First-principles data

Ag3Cu7 (P4/mmm, #123) by EAM (force field) (remark: doubtful: it relaxed to a cell whose proportions differ from the given one's by over 8%) => volume 13.9 Å³ per atom
In4AlPAs4 (I-4m2, #119), zinc dopant on an indium site (ZnIn) (next to 2 As and 2 P), 1 of 12 replaced by HSE06 => calculated widest gap near the Fermi level 0.933 eV, calculated gap between filled and empty levels 0.000 eV